compound & symmetry & case & method & result \\
\hline
LuN & Fm-3m & +0.8% biaxial strain in the (001) plane & PET-OMat-S (machine-learned potential) & energy relative to the unstrained cell 1.996 meV/atom; mean in-plane stress, positive in tension 2.922 GPa \\
B2PN & - & sheet, -3% biaxial strain in its plane & AM05 & energy relative to the unstrained cell 53.55 meV/atom; mean in-plane stress, positive in tension -8.490 N/m \\
PbCd$_6$HgSe$_8$ & Pm & +1.5% biaxial strain in (001), no Poisson relaxation & DFT (PBEsol) & energy relative to the unstrained cell 3.565 meV/atom; mean in-plane stress, positive in tension 1.441 GPa \\
SnGeSi$_4$ & P3m1 & uniaxial strain ε = +0.75% along [1$\bar{1}$00] & DFT (PBE) & energy relative to the unstrained cell 0.503 meV/atom; uniaxial stress, positive in tension 0.922 GPa \\
MgZnSn$_2$O$_6$ & R3 & under biaxial strain of +2% in the (0001) plane & PBE+D3 & energy relative to the unstrained cell 9.377 meV/atom; mean in-plane stress, positive in tension 6.245 GPa \\
Ta$_2$V$_3$CN$_4$ & P3m1 & under biaxial strain of +2.4% in the (10$\bar{1}$0) plane & PET-OMat-S (machine-learned potential) & energy relative to the unstrained cell 25.36 meV/atom; mean in-plane stress, positive in tension 16.47 GPa \\
rock-salt NaBr & Fm-3m & +3% uniaxial strain along [001] & DFT (PBE) & energy relative to the unstrained cell 1.943 meV/atom; uniaxial stress, positive in tension 0.892 GPa \\
In$_2$GaAs$_3$ & Imm2 & under biaxial strain of +2% in the (001) plane & PBE+D3(BJ) & energy relative to the unstrained cell 4.906 meV/atom; mean in-plane stress, positive in tension 1.472 GPa \\
Pb2SiGeN4 & P3m1 & +2% biaxial strain in the (0001) plane & r2SCAN+rVV10 & energy relative to the unstrained cell 12.24 meV/atom; mean in-plane stress, positive in tension 5.915 GPa \\
Cd$_4$S$_3$Se & Amm2 & uniaxial strain ε = -1.5% along [010] & DFT (PBE) & energy relative to the unstrained cell 1.069 meV/atom; uniaxial stress, positive in tension -0.735 GPa \\
Zr$_2$Ta$_5$C$_7$ & C2/m & uniaxial strain ε = +0.8% along [001] & MACE-MPA-0 (machine-learned potential) & energy relative to the unstrained cell 1.322 meV/atom; uniaxial stress, positive in tension 4.524 GPa \\
InN & F-43m & -3% biaxial strain in the (001) plane & PET-OMAD-S+D3(BJ) (machine-learned potential) & energy relative to the unstrained cell 12.13 meV/atom; mean in-plane stress, positive in tension -4.327 GPa \\
SnPt2S2Te3Se & - & sheet, -1.2% uniaxial strain along a shortest lattice vector & PET-MAD-S 1.6 (machine-learned potential) & energy relative to the unstrained cell 1.187 meV/atom; uniaxial stress, positive in tension -0.754 N/m \\
Sb$_2$Te$_3$ & Pnma & under biaxial strain of +3% in the (100) plane & PBE+D3(BJ) & energy relative to the unstrained cell 10.72 meV/atom; mean in-plane stress, positive in tension 1.716 GPa \\
Si$_5$Ge$_3$Sn$_2$ & R3m & under biaxial strain of +0.75% in the (0001) plane & PET-OMat-S (machine-learned potential) & energy relative to the unstrained cell 1.187 meV/atom; mean in-plane stress, positive in tension 1.026 GPa \\
SnSi$_6$Ge$_7$ & R3m & uniaxial strain ε = +2% along [0001] & TPSS & energy relative to the unstrained cell 3.487 meV/atom; uniaxial stress, positive in tension 2.537 GPa \\
InGa$_3$Al$_2$N$_6$ & Pm & uniaxial ε_[010] = +2%, ε$_⊥$ = 0 & DFT (PBEsol) & energy relative to the unstrained cell 4.647 meV/atom; uniaxial stress, positive in tension 6.443 GPa \\
TiTaC$_2$ & R$\bar{3}$m & under biaxial strain of +3% in the (0001) plane & PET-OMat-S (machine-learned potential) & energy relative to the unstrained cell 32.73 meV/atom; mean in-plane stress, positive in tension 15.73 GPa \\
HfSnSi$_2$O$_8$ & I$\bar{4}$m2 & under biaxial strain of +2% in the (110) plane & MACE-MPA-0 (machine-learned potential) & energy relative to the unstrained cell 8.338 meV/atom; mean in-plane stress, positive in tension 6.013 GPa \\
high quartz (SiO$_2$) & - & uniaxial strain ε = -0.5% along [0001] & non-SCC DFTB (tight binding) & energy relative to the unstrained cell 0.098 meV/atom; uniaxial stress, positive in tension -0.478 GPa \\
HfSn$_3$O$_8$ & C222 & under biaxial strain of -2.25% in the (001) plane & SevenNet-0+D3(BJ) (machine-learned potential) & energy relative to the unstrained cell 6.852 meV/atom; mean in-plane stress, positive in tension -3.508 GPa \\
LuNbS6 & - & 2D slab, in-plane uniaxial ε = +3%, ⊥ shortest lattice translation, other dimensions kept constant & DFT (PBEsol) & energy relative to the unstrained cell 4.931 meV/atom; uniaxial stress, positive in tension 2.450 N/m \\
Cd$_5$STe$_4$ & R3m & uniaxial strain ε = +1.6% along [11$\bar{2}$0] & PET-OMat-S (machine-learned potential) & energy relative to the unstrained cell 0.978 meV/atom; uniaxial stress, positive in tension 0.581 GPa \\
InAl$_3$P$_2$As$_2$ & Pmm2 & uniaxial strain ε = -0.8% along [100] & GFN1-xTB (tight binding) & energy relative to the unstrained cell 0.319 meV/atom; uniaxial stress, positive in tension -0.586 GPa \\